Calculated properties

Crystal	Case	Functional	Remark	C_Q (e²qQ/h) of ⁷¹Ga [MHz]
a-InGaZnO4 at a low density of 5.53 g/cm³	Ga atom (bonded to 4 O; 3.91 Å from the defect) at an O vacancy holding one H (charge +1; as H on metal; the missing O was bonded to 2 In, 1 Ga and 1 Zn; nearest metals Ga at 1.8 Å, In at 2.2 Å, In at 2.6 Å, Zn at 3.6 Å and Zn at 3.7 Å)	HSE06 on r2SCAN geometries	such values missed their lab check; a learned potential made the glass; includes a lasting rearrangement of the glass	24.2